Cs2KTiBr6 (Immm) | r2SCAN+U+rVV10 | electron mass (along a) 2.1 m_e | electron mass (along b) 3.8 m_e | electron mass (along c) 14 m_e
Zn11GaSn (C2/m) | r²SCAN | electrons per atom (filled shells, Zn 3d) 10 | band centre from the Fermi level (filled shells, Zn 3d) -7.93 eV | electrons per atom (filled shells, Ga 4s) 1.6 | band centre from the Fermi level (filled shells, Ga 4s) -7.06 eV | electrons per atom (filled shells, Ga 4p) 3.4 | band centre from the Fermi level (filled shells, Ga 4p) -4.35 eV
monoclinic IrBrCl₆ (C2/c) | r2SCAN+rVV10 | hole mass (along b) 2.0 m_e | hole mass (at 8° from the normal to the bc plane) 4.7 m_e | hole mass (at 8° from c) 16 m_e
In4Se (I4/m) | r2SCAN+rVV10 | nearest neighbours (In–Se) 3.07 Å